First-principles data

## CuSeO3 (P21/m)
GGA-PBEsol results
first-shell ⟨d⟩ at the Cu site: 2.111 Å

## B5N4As (I-4)
GFN1-xTB (tight binding) results
bulk elastic modulus: 297 GPa

## orthorhombic tungsten triselenide (WSe₃) (#74)
HSE06 results
bulk elastic modulus: 72 GPa

## tetragonal titanium dioxide (TiO₂) (#139)
vdW-DF2 results
ΔHf: -3.34 eV/atom
expt.: TiO2 (phase not stated): formation enthalpy -944.7 kJ/mol (298 K)

## orthorhombic MgPtPdGa (#47)
optB88-vdW results
remark: doubtful: it includes the strain energy of another functional's geometry
ΔHf: -0.66 eV/atom

## tetragonal Pt₃CuAl₂ (#123)
MACE-MPA-0 (machine-learned potential) results
remark: doubtful: the cell is unstable against strain in DFT
second-order elastic constant C11: 145.2 GPa
second-order elastic constant C12: 215.7 GPa
second-order elastic constant C13: 166.5 GPa
second-order elastic constant C33: 310.0 GPa
second-order elastic constant C44: 76.27 GPa

## cubic LuZrF₆ (#225)
HSE06 results
density of electronic states g(E) within roughly 0.2 eV on either side of the Fermi level: 0.981 states/eV per atom
second-order elastic constant C11: -1854 GPa
second-order elastic constant C12: 1062 GPa
second-order elastic constant C44: -52.06 GPa

## rhombohedral Cd₂HfSnO₆ (#146), ε_biax = -1.5% in the (0001) plane
GGA-PBEsol results
calculated band gap: 2.03 eV